Simulation summary

r2SCAN ΔSCF gives an O atom (of a hydroxyl; neighbours Zn at 1.99 Å (which has 4 O), In at 2.12 Å (4 O), In at 2.54 Å (5 O); H at 0.968 Å; 0.97 Å from the defect) at an O vacancy holding two H (charge +2; as one H on metal and a hydroxyl; the missing O was bonded to 1 In and 3 Zn; nearest metals Zn at 1.9 Å, In at 1.9 Å, Zn at 2.0 Å, Zn at 3.1 Å and Zn at 3.2 Å) in underdense amorphous InGaZnO4 of density 4.75 g/cm³ (remark: a learned potential made the glass; without the cell's charged background, about 0.2 eV higher per unit of positive charge) a core-level O 1s binding-energy shift (relative to its element's mean in the defect-free film) of 2.22 eV.